Simulation summary

The (10-10) surface of EuZnGe (P63/mmc) (ending in half a plane of Eu over ZnGe) was studied in DFT-r2SCAN, where its tensile surface stress τ averaged over in-plane directions equals -0.1 N/m. Within DFT-HSE06, PdGeO4 (C2/m, no. 12) is found to have a calculated energy band gap of an isolated layer of 3.15 eV. N on Se's site in Ca5SeS4 (C2/m) (in the growth that favours it most) was studied in r2SCAN with HSE06 band edges, where its ΔHf (EF = E_VBM + Eg/2) equals 1.35 eV. The (112) surface plane of α-magnesium sulphate (top layer O, then O and O) was studied in DFT-r2SCAN, where its surface energy γ equals 0.53 J m⁻². The Ge–Mg exchange defect in MgSr3GeN4 (Pnna, no. 52) (charge: 0) was studied in DFT-r2SCAN, where its energy cost of swapping two nearby atoms equals 1.04 eV. Within r2SCAN+rVV10, a neutral vacancy on the Ag sublattice (V_Ag) in InHg2AgTe4 (I-42m, no. 121) (Ag-rich) is found to have a ΔEf of 0.37 eV. The (001) surface plane of In3Rh (P4_2/mnm, no. 136) (top layer In, then RhIn) was studied in DFT-r2SCAN, where its tensile surface stress τ averaged over in-plane directions equals 0.2 N/m. The (110) surface plane of Pb4ZrTi3O12 (PZT 25/75) (I4mm, no. 107) (top layer half a plane of O, then Pb, from the bulk band edges) was studied in DFT-HSE06, where its E_vac − E_CBM equals 2.49 eV. The (10-11) surface plane of BaGe7P12 (R-3, no. 148) (top layer half a plane of Ba, then Ge, from the bulk band edges) was studied in DFT-r2SCAN, where its ionisation energy equals 4.53 eV. Within DFT-r2SCAN, the (101) surface plane of orthorhombic NiTiSi (top layer TiSi, then Ti) is found to have a tensile surface stress τ averaged over in-plane directions of 1.3 N/m. Within DFT-r2SCAN, a dilute Cu solute in Ni20Ga3B6 (Fm-3m) (remark: it replaces Ga; with a chemical potential of -1.01 eV for the replaced atom) is found to have a ΔH_sol (elemental solute reference) of -0.26 eV. A Co substitutional on Zn (Co_Zn) in wurtz-kesterite copper zinc silicon sulfide was studied in r2SCAN with HSE06 band edges (remark: Its formation energy is below zero at every Fermi level, so either the crystal takes up this defect in bulk, or a competing phase that would limit it isn't listed), where its trap level Et − Ev (0/−1) equals 1.95 eV and its trap depth Ec − Et (0/−1) equals 1.10 eV. Within r2SCAN with HSE06 band edges, an O substitutional on N (O_N) in Ca5Si2N6 (C2/m, no. 12) (site 8j at 0.24 0.15 0.86) is found to have an unpaired electron number in the q = +1 state of 0.00, an unpaired electron number in the q = 0 state of 1 and an unpaired electron number in the q = -1 state of 0.00. The (001) surface plane of Magnéli phase W10O29 (top layer WO, then O) was studied in DFT-r2SCAN, where its vacuum work function equals 4.56 eV. Be on Cu's site in Cu2BeSnS4 (I-42m) (in the growth that favours it most) was studied in r2SCAN with HSE06 band edges, where its E_form at the VBM (q = +1) equals 0.01 eV and its E_form at the VBM (q = 0) equals 1.14 eV. The (001) surface plane of RhSiTe (P2_1/c, no. 14) (top layer Te, then Si) was studied in DFT-r2SCAN, where its tensile surface stress τ averaged over in-plane directions equals 0.1 N/m.